Simulation summary

(101) face of α-cristobalite (SiO2) bearing 4.9 single silanols (≡Si–OH) per square nanometre, reaction O-H* + TiI4 → O-TiI3* + HI (first ligand exchange), calculated in a cell of 1.63 square nanometers; r2SCAN+rVV10 (remark: not checked against measurements); adsorption energy E_ads of the reactant (negative = exothermic) -0.72 eV; ΔE from infinitely separated reactants to infinitely separated products -0.31 eV; ΔE from infinitely separated reactants to infinitely separated products for the best of the sites tested -0.40 eV; ΔE_rxn from separated reactants to products still adsorbed on the surface -0.74 eV; desorption energy of the gas-phase product 0.43 eV
wurtzite InN (P63mc), Sb on In's site; r2SCAN with HSE06 band edges + a hydrogenic model with r2SCAN's band mass (remark: an unsure finite-size correction; this method missed its lab check); (+/2+) defect level above the top of the valence band 0.66 eV; (+/2+) defect level below the bottom of the conduction band 0.02 eV; (0/+) defect level above the top of the valence band 0.67 eV; (0/+) defect level below the bottom of the conduction band 0.01 eV
silicon, defect pair of a substitutional boron impurity and a substitutional aluminum impurity, minimum-energy configuration at every charge state; DD-r2SCAN (remark: the pair may not be bound); relaxation volume (charge state -2, electron reservoir at the VBM) -12.8 Å³; relaxation volume in charge state -2 with the Fermi level at the conduction band minimum -7.3 Å³; rate of change of the formation energy with equibiaxial tensile strain in (001), charge -2, Fermi level at the top of the valence band 100 meV/%; dE_f/dε for uniaxial stress ∥ [110] (ε > 0 in tension, q = -2, EF = E_VBM, min. over orientations) 44 meV/%; formation energy change per unit tensile strain under [110] uniaxial stress, highest value over orientations, q = -2, EF at the valence band maximum 50 meV/%
gaseous MoO(OMe)2, name: dimethoxooxomolybdenum; ωB97M-V//ωB97X-D3(BJ) (remark: a ground state's spin is unsure); energy of the relaxed cation relative to the cation at the neutral geometry -0.15 eV; anion relaxation energy (E_relaxed − E_neutral geometry) -0.66 eV
•N≡Ga3 center near the interface of Al2O3 on Al0.25Ga0.75N(0001), 1.0 Å into the Al0.25Ga0.75N from interface 2, the N face, (000-1), of Al0.25Ga0.75N against Al2O3, total charge +1, reaction: among the atoms of N-H + H on an anion, a step that breaks N-H and O-H and forms N-H and O-H; r2SCAN (remark: one path at one site in one model; a more direct path may be much lower; a higher saddle may be missing; not checked against measurements); saddle-point energy referenced to the lone neutral dangling bond, a free H2 molecule and a hole at the Al0.25Ga0.75N VBM -1.19 eV
the reaction CH2C* → CH2* + C* on Si-terminated C54-TiSi2(111); RPBE//rev-vdW-DF2 (remark: not checked against measurements; the surface itself rearranges); reaction energy with each species adsorbed separately 0.21 eV
bare RuAl(110) surface, surface Al atom (bonded to 6 Ru and 3 Al, and to N of the adsorbate; 0.1 Å above the adsorbate-free surface's top heavy atom) beside reacted Sn(NMe2)4 (split into C6H18N3Sn (on Al and Ru) and C2H6N (on Al and Ru)), at a coverage of 1.00/nm²; RPBE ΔSCF on r2SCAN+rVV10 geometries (remark: its lab check passed, but had no case like this; its calibration, in a metal, may not carry over; other products may be lower); Al 2p3/2 binding energy (referenced to the Fermi level, calibrated to one measured line) 72.14 eV
a-Si3N4 with 4.3 NH2/nm² and 4.3 NH/nm², reaction N-[C2H6ClSi]* + HfCl4 → N-HfCl3* + [C2H6ClSi]Cl at a full inhibitor layer of dichlorodimethylsilane (bound by SiMe2Cl2 + H* → SiC2H6Cl* + HCl; 2.6 per nm²), cell footprint 1.16 nm²; HSE06-D3(BJ)//r2SCAN+rVV10 (remark: not checked against measurements; its edge-sharing tetrahedra may be unusually reactive; one patch of a glass that a learned potential made; the slab has a lower form); ΔEr for forming the adsorbed products from the non-interacting reactants 0.25 eV; overall energy change of reaction from isolated reactants to isolated products 0.61 eV
Te-doped Ge (Fd-3m, 8.1×10²⁰ cm⁻³, 1.85 at.% substitutional Te), neutral dopants arranged periodically, fixed undoped r2SCAN cell, without spin-orbit interaction, Ec evaluated at L; LAK on r2SCAN geometries (remark: not checked against measurements); number of conduction-band electrons per donor 2
α-aluminum oxide (No. 167), nickel interstitial defect, charge 0, atom: O with 1 Ni at 1.84 Å and 3 Al at 1.84 to 1.91 Å, 1.8 Å from the defect; PBEsol ΔSCF on r2SCAN geometries (remark: such values missed their lab check); O 1s core-level binding energy shift from the defect-free crystal -0.30 eV
a-InGaZnO (In:Ga:Zn = 3:1:1), O atom (bonded to 3 In; 2.64 Å from the defect) at an O vacancy holding two H (charge 0; as two H on metals; the missing O was bonded to 3 In; nearest metals In at 2.0 Å, In at 2.2 Å, In at 2.5 Å, Zn at 2.6 Å and In at 3.6 Å); r2SCAN (remark: not checked against measurements; a learned potential made the glass; with the core hole its sign may differ); O 1s binding energy shift in the initial-state approximation, relative to the O mean in the pristine film -0.34 eV; defect-induced initial-state shift in the O 1s binding energy of the same atom -0.06 eV
amorphous Ga-Zn-O with Ga:Zn = 5:1, Ga atom (bonded to 5 O at 1.88 to 1.99 Å), quenched structure 1, no defects; HSE06 on r2SCAN geometries (remark: such values missed their lab check; a learned potential made the glass); ⁷¹Ga NMR quadrupolar coupling parameter C_Q 12.3 MHz
removal of a neutral OH fragment from HONO⁺ in vacuum to leave NO⁺, parent molecule: nitrous acid; ωB97M-V//ωB97X-D3(BJ) (remark: not checked against measurements); fragmentation energy at 0 K 0.59 eV
2H-tungsten diselenide, vanadium substituting for tungsten; DD-RSH-CAM (remark: this method missed its lab check); highest thermodynamically stable charge state 0.00 e; lowest stable net charge -1 e
polar Pca2₁ phase of ZrO2 with 6.25 cat.% Lu and compensating vacancies on 1.56% of O sites, zero stress, single Zr30Lu2O63 SQS, single domain, axis 1 ∥ long axis, axis 3 ∥ P (fluorite reference); LDA (remark: not checked against measurements); elastic stiffness C44 80 GPa; elastic stiffness C55 82 GPa; elastic stiffness C66 116 GPa
GeOBr2 → GeBr2 + O (gas phase); B2GP-PLYP-D3(BJ)//ωB97X-D3(BJ) (remark: not checked against measurements); bond dissociation energy D_0 3.43 eV
adsorbed Ru monomer on compressively strained Cu(111) (1.5%, biaxial); transition-state theory on r2SCAN+rVV10 (remark: not checked against measurements; only a scale, as the barrier is under 3 kT); hop frequency per pathway in the easiest direction at 25 °C 1e+12 s⁻¹; hop frequency per pathway in the easiest direction at 100 °C 1.1e+12 s⁻¹; hop frequency per pathway in the easiest direction at 250 °C 1.3e+12 s⁻¹; hop frequency per pathway in the easiest direction at 400 °C 1.4e+12 s⁻¹
wurtzite GaN with Ca on 25% of the cation sites and Ta on 12.5% of the cation sites, stress-free, one quasi-random Ga30Ca12Ta6N48 cell, single domain; HSE06 (remark: the same calculation in r2SCAN+rVV10 missed its lab check); d31 -3.2 pm/V; d15 -7.1 pm/V
Ga-Sb bond breaking by HCl(aq) in GaSb modeled as a GaCl2(H2O)-SbH2 cluster, pathway with the new ligand coordinating to the metal first, 3 additional explicit waters, preformed etchant complex at 1 mol/L; PBE0-D3(BJ)/SMD//B3LYP-D4 (remark: this method missed its lab check; includes the metal's uptake of water; the metal may hold too few waters); G(product complex) − G(separated reactants) at 25 °C -7.4 kJ mol⁻¹
gas-phase dissociation Ru(CO)4(SMe2) → Ru(CO)4 + Me2S; r2SCAN-D4//ωB97X-D3(BJ) (remark: not checked against measurements); bond dissociation energy D_0 1.18 eV
reaction SiH4* + Cl* → SiH3* + HCl* on MnP-type RhSi(011); non-spin-polarized r2SCAN+rVV10//rev-vdW-DF2 (remark: the same calculation in rev-vdW-DF2 missed its lab check; these minima needn't be the lowest); forward activation energy from the local minimum immediately preceding the transition state 1.391 eV; reverse barrier height measured from the first local minimum past the saddle point 0.500 eV
clean (0001) surface of ruthenium, C atom (bonded to H and C, and to 3 Ru of the surface; one of 2 alike) of intact adsorbed C2H2, at a coverage of 0.99/nm²; r2SCAN on r2SCAN+rVV10 geometries; ground-state partial charge on C from Bader analysis -0.41 e; Bader charge on core-ionised C, counting the hole's positive charge -1.18 e; screening electrons gained by the adsorbate with the core hole (Bader count, which overstates charge transfer) 0.99
amorphous In-Zn-O with In:Zn = 1:1, O atom (bonded to 1 In and 2 Zn; 3.16 Å from the defect) at an O vacancy holding one H (charge +1; as H on metal; the missing O was bonded to 1 In and 3 Zn; nearest metals Zn at 1.9 Å, In at 1.9 Å, Zn at 2.1 Å, Zn at 2.6 Å and Zn at 3.3 Å); LAK on r2SCAN geometries (remark: such values missed their lab check; a learned potential made the glass); ¹⁷O NMR quadrupolar coupling parameter C_Q 4.22 MHz
O_i near the a-HfO2/a-InGaZnO4 interface, 0.5 Å into the amorphous HfO2 from interface 1, bonded to 1 O + 1 Zn at charge +2, bonded to 1 Hf + 1 In + 1 Zn at charge -2, Fermi level at the VBM of amorphous InGaZnO4, against O2 molecules; HISS (remark: one site in one model; its depth differs with its charge; not checked against measurements); defect formation energy in charge state +1 -1.28 eV; defect formation energy in charge state -1 3.46 eV
amorphous In-Ga-Zn oxide (In:Ga:Zn = 1:2:1), O atom (bonded to 2 In and 1 Ga; 3.21 Å from the defect) at an O vacancy holding one H (charge +1; as H on metal; the missing O was bonded to 1 In, 2 Ga and 1 Zn; nearest metals Ga at 1.8 Å, In at 2.0 Å, Ga at 2.5 Å, Zn at 2.6 Å and Ga at 3.7 Å); r2SCAN (remark: such values missed their lab check; a learned potential made the glass); ¹⁷O NMR quadrupolar coupling parameter C_Q 4.30 MHz; asymmetry ηQ of the quadrupole coupling tensor 0.58
electron-induced dipolar dissociation of gaseous ZnCl(OH) into ZnCl⁺ and OH⁻; B2GP-PLYP-D3(BJ)//ωB97X-D3(BJ) (remark: not checked against measurements); 0 K thermochemical limit for the reaction 11.29 eV
e + TeOF4 → O + TeF4+ + 2e (dissociative ionization, gas phase); B2GP-PLYP-D3(BJ)//ωB97X-D3(BJ) (remark: not checked against measurements); 0 K thermochemical limit for the reaction 13.93 eV
wurtzite AlN containing 8.33 at.% indium relative to total cations, (0001) growth plane, -1% biaxial strain, one quasi-random Al44In4N48 simulation cell, free of domain walls; r2SCAN+rVV10 (remark: this method missed its lab check); piezoelectric strain coefficient d33,f of a clamped thin film, normal to the film plane 3.19 pm/V
isolated neutral Be–Hg atom pair, lowest electronic state found, unrestricted calculation; scalar-relativistic ωB97M-V (remark: unlike r2SCAN's); net number of unpaired electrons at 0.9 Å 0.00; net number of unpaired electrons at 1 Å 0.00; net number of unpaired electrons at 1.1 Å 0.00; net number of unpaired electrons at 1.2 Å 0.00; net number of unpaired electrons at 1.3 Å 0.00; net number of unpaired electrons at 1.4 Å 0.00
4H-silicon carbide, Au_i diffusion, path: the lowest for long-range travel within one plane, charge +1; PBEsol (remark: a rival form or path lies close; not checked against measurements); lowest principal value of the elastic dipole difference, saddle point minus orientation-averaged ground state (positive = expansive) -6.3 eV; intermediate principal value of the saddle-point elastic dipole tensor relative to the orientation-averaged ground state (positive = expansive) 0.1 eV; largest principal value of the saddle-point elastic dipole tensor relative to the orientationally averaged ground-state dipole tensor (positive for lattice expansion) 17.9 eV
wurtzite AlN containing 50 at.% gallium relative to total cations, 0 GPa, Al24Ga24N48 quasirandom supercell, single configuration, one polar domain; r2SCAN (remark: not checked against measurements); elastic stiffness C11 383 GPa; elastic stiffness C12 135 GPa; elastic stiffness C13 99 GPa; elastic stiffness C33 401 GPa; elastic stiffness C44 108 GPa
H_i near the a-Al2O3/a-InGaZn4O7 interface, on the a-InGaZn4O7 side, 6.9 Å from interface 2, bonds: 1 O at charge +1, 1 In and 1 Zn at charge -1; TASK (remark: one site in one model; the glass itself may hold the carrier; includes a wider rearrangement of the stack; the same calculation in HSE06 missed its lab check); (+1/-1) charge transition level above the VBM of amorphous InGaZn4O7 2.08 eV